Calculated properties

With r2SCAN+rVV10, we obtain for SnF₃ (tin fluoride) in C2/c, no. 15 a volume of 15 Å³/atom. Calculations on In5S7 in C2/m with r²SCAN yield a volume of 23 Å³/atom.